DFT results

## Ag2In, (001) film, about 12 Å thick ({0001} on the underlying hexagonal axes)
BEEF-vdW results
average DOS within approximately ±0.2 eV of the Fermi level: 0.295 states/eV per atom

## BaRh2In9 (P6/mmm), Ge substituting for In (10-fold site), 1 out of 18
r2SCAN+SOC results
average DOS within approximately ±0.4 eV of the Fermi level: 0.303 states/eV per atom

## Sr4MgIn3 (R-3m)
DFT-LDA results
average DOS within approximately ±0.4 eV of the Fermi level: 0.630 states/eV per atom

## Ir4Al, (100) film, about 9 Å thick ({310} on the underlying cubic axes)
DFT-LDA results
work function: 5.17 eV

## Ca3Pd2Au (P4/mmm)
HSE results
calculated bandgap: 0.00 eV

## Au5Ag4Ge (P4/mmm), (110) surface, 8.2 Å film
HSE results
average DOS within approximately ±0.2 eV of the Fermi level: 0.258 states/eV per atom

## Sn4PtSe10 (P-3m1)
r2SCAN+rVV10 results
a: 3.803 Å
c-axis lattice parameter: 30.24 Å

## VPd3(0001) surface (P6_3/mmc), slab thickness = 8.8 Å
GGA-PBEsol results
work function: 5.06 eV

## ScRhCoIn(110) surface (F-43m), slab thickness = 11.0 Å
r2SCAN+rVV10 results
remark: doubtful
average DOS within approximately ±0.2 eV of the Fermi level: 0.604 states/eV per atom

## In3Ga2As2Sb3(11-20) surface (R3m), slab thickness = 4.4 Å
SOGGA results
calculated bandgap: 1.21 eV

## CsH2I (Pmmn), Te substituting for I, 1 out of 8
HSE results
calculated width of the largest electronic gap close to EF: 2.962 eV
calculated ε(lowest unoccupied) − ε(highest occupied): 1.292 eV
net spin magnetic moment per cell: 1 μB
maximum atom-resolved spin moment: 0.566 μB

## NbAlC(110) surface (P4/nmm), slab thickness = 6.6 Å
HSE results
work function: 3.86 eV

## Cs2AcLaS4 (P2/m), neutral Cs vacancy defect (site 1 of 2), 32-atom simulation cell
GGA-PBEsol results
remark: doubtful: the moment doesn't fit the electron count, so bands are partly filled on this k-mesh
calculated width of the largest electronic gap close to EF: 2.511 eV
calculated ε(lowest unoccupied) − ε(highest occupied): 0.000 eV

## MgCu2GeS3Se (Cm)
GGA-PBEsol results
atomic volume: 19.8 Å3/atom

## MgLa2Zn3Ga4 (C222), Sn substituting for Ga (site 2 of 3), 1 out of 12
PET-MAD-S 1.6 (machine-learned potential) results
substitutional energy: 0.18 eV

## In3GaAl2P6 (Cm)
DFT-LDA results
calculated bandgap: 1.20 eV